First-principles data

Within HISS, monoclinic ZnMg₃S₂SeTe [Pm, no. 6] (remark: doubtful: it includes the strain energy of another functional's geometry) is found to have an excess enthalpy over a mechanical mixture of Pm Zn₄S₂SeTe and Pm Mg₄S₂SeTe of -20.81 meV/atom.